formula & symmetry & functional & γ$_{surf}$ [J/m^2] \\
\hline
(10$\bar{1}$3) hexagonal MnPtGa surface & P6$_{3}$/mmc, no. 194 & r2SCAN & 1.3 \\